evGW0 from r2SCAN run on MgGa2S4 (space group Fd-3m) finished: E_g^dir (evGW₀) = 2.85 eV